Calculated properties

When a (011) slab of C₄H₈K₂N₄NiO₁₀ [#14] (outermost layer 2 H, subsurface H, from the bulk band edges) is calculated with HSE, the ionization potential (IP) is 5.38 eV.
We ran HSE on a (100) slab of melilite-type Be₂GeO₇Y₂ (outermost layer O, subsurface Y, from the bulk band edges) and found that its ionization potential (IP) is 7.23 eV.
When the (001) surface of Ba2MnO3 [C2/c] (ending in O over Ba, from the bulk band edges) is calculated with r²SCAN+U, the ionization potential (IP) is 3.57 eV.
When a (001) slab of Cu₃O₁₂Ta₂Ti₂ [#12] (outermost layer 2 O, subsurface O, from the bulk band edges) is calculated with r²SCAN, the ionization potential (IP) is 7.04 eV.